First-principles data

the AgBiSTe(100) surface (P4/nmm, No. 129) (11.7 Å film) was studied in r2SCAN, where its ⟨dNN⟩ equals 2.677 Å, its geometric slab thickness excluding atomic radii equals 10.42 Å and its shortest interatomic contact equals 2.526 Å.
the silver aluminum selenide(112̄0) surface (P3m1, No. 156) (5.6 Å film) was studied in HSE06, where its ⟨dNN⟩ equals 2.424 Å, its geometric slab thickness excluding atomic radii equals 4.270 Å and its shortest interatomic contact equals 2.341 Å.
Within r2SCAN, the Ti₂Ni₃(001) surface (Cmcm, No. 63) (6.4 Å film) is found to have a ⟨dNN⟩ of 2.405 Å, a geometric slab thickness excluding atomic radii of 4.356 Å and a shortest interatomic contact of 2.349 Å.
Within r2SCAN, the Ti₆Ir₅(010) surface (Cmmm, No. 65) (19.0 Å film) is found to have a ⟨dNN⟩ of 2.594 Å, a geometric slab thickness excluding atomic radii of 17.22 Å and a shortest interatomic contact of 2.449 Å.
The (100) surface of Na3GaI4 (I4/mmm) (12.8 Å film) was studied in HSE06, where its ⟨dNN⟩ equals 3.174 Å, its geometric slab thickness excluding atomic radii equals 9.856 Å and its shortest interatomic contact equals 3.117 Å.
The (001) surface of NbNiB2 (Pnma) (4.1 Å film) was studied in r2SCAN, where its ⟨dNN⟩ equals 1.929 Å, its geometric slab thickness excluding atomic radii equals 2.717 Å and its shortest interatomic contact equals 1.711 Å.
the Mg₄Au₃Cu(112̄0) surface (R3̄m, No. 166) (6.8 Å film) was studied in r2SCAN, where its ⟨dNN⟩ equals 2.716 Å, its geometric slab thickness excluding atomic radii equals 4.632 Å and its shortest interatomic contact equals 2.637 Å.
Within PBEsol, a (100) film of Ba₃Pd₇In₂ (about 14 Å thick (on the ordered crystal's own axes), with Ga for the outermost In) (remark: doubtful: a label or description may not fit the structure that was computed) is found to have a ⟨dNN⟩ of 2.786 Å, an out-of-plane distance between the outermost atoms of 12.39 Å and a distance from a substituted site to the nearest host atom in the film of 2.495 Å.
Within r2SCAN, the Fr₄HfTe₄(110) surface (I4̄2m, No. 121) (5.5 Å film) is found to have a ⟨dNN⟩ of 3.245 Å, a geometric slab thickness excluding atomic radii of 4.691 Å and a shortest interatomic contact of 2.719 Å.
Within PBEsol, the (100) surface of Zr4PtZn (C2/m) (10.9 Å film) is found to have a ⟨dNN⟩ of 2.774 Å, a geometric slab thickness excluding atomic radii of 8.940 Å and a shortest interatomic contact of 2.667 Å.
the La₉Ga₄(101) surface (I4/m, No. 87) (4.7 Å film) was studied in r2SCAN, where its ⟨dNN⟩ equals 3.035 Å, its geometric slab thickness excluding atomic radii equals 3.796 Å and its shortest interatomic contact equals 2.963 Å.
the Ti₃Co₂Au₃(101̄0) surface (P6̄2m, No. 189) (17.6 Å film) was studied in r2SCAN, where its ⟨dNN⟩ equals 2.530 Å, its geometric slab thickness excluding atomic radii equals 16.21 Å and its shortest interatomic contact equals 2.325 Å.